DFT results

[r2SCAN shifted to the HSE06 gap] VCaF7 (P21/m, No. 11): refractive index at 589 nm for light polarized along b = 1.72, 589 nm index of refraction with vibration direction approximately normal to (100) = 1.74, refractive index at 589 nm at 9° to the c axis = 1.78